Mg2SbI (space group Cmcm) | r2SCAN+rVV10 | formation enthalpy -0.68 eV per atom
Al2Si (space group Imma, orthorhombic) | DFT-r2SCAN | formation enthalpy 0.05 eV per atom
NiMo2N3 (space group P63/mmc, hexagonal) | DFT-r2SCAN | formation enthalpy -0.37 eV per atom
BiMnTeO6 (space group P21/c, monoclinic) | r2SCAN+U | formation enthalpy -1.53 eV per atom
Ni2Ge (space group P63/mmc, hexagonal) | DFT-r2SCAN | formation enthalpy -0.23 eV per atom [observed: Ni2Ge (Pnma): formation enthalpy -111 kJ/mol]
Ag2ZnCoS3 (space group Pm) | r2SCAN+rVV10 | formation enthalpy -0.44 eV per atom
SrRuO3(O2) (space group C2/m, monoclinic) | DFT-r2SCAN | formation enthalpy -1.45 eV per atom
CuFeO2 (space group P42/mmc, tetragonal) | DFT-HSE06 | formation enthalpy -1.22 eV per atom [observed: CuFeO2 (R-3m): formation enthalpy -127.3 kcal/mol, or -1.38 eV/atom (single crystal, 298 K)]
SbSe2 (space group C2/m) | r2SCAN+rVV10 | formation enthalpy -0.21 eV per atom
PtAlCrSe4 (space group Imma, orthorhombic) | r2SCAN+rVV10 | formation enthalpy -0.62 eV per atom
Cs(O2)2Cl (space group Cm, monoclinic) | DFT-r2SCAN | formation enthalpy -0.72 eV per atom [observed: Cs(O2)2Cl (Pnma): formation enthalpy -443.1 kJ/mol, or -0.7654 eV/atom (298 K)]
MgCdSi (space group Pm, monoclinic) | DFT-r2SCAN | formation enthalpy -0.03 eV per atom
BiFeO4 (space group I41md, tetragonal) | r2SCAN+U | formation enthalpy -1.26 eV per atom
Cr2Ga3Si (space group P4/mmm, tetragonal) | DFT-r2SCAN | formation enthalpy -0.04 eV per atom
Zr3BN5 (space group P4/ncc, tetragonal) | DFT-r2SCAN | formation enthalpy -1.50 eV per atom
Zn4MoN4 (space group I-4) | DFT-r2SCAN | formation enthalpy -0.23 eV per atom